DFT results

DFT-r2SCAN run on Ru substituting for Ni at the Σ5 (310)[001] symmetric tilt grain boundary in CsCl-type NiAl, 1.29 solute atoms per nm² (remark: not checked against measurements) finished: E_seg (best site, relative to the matching site in bulk NiAl, negative if bound) = -0.40 eV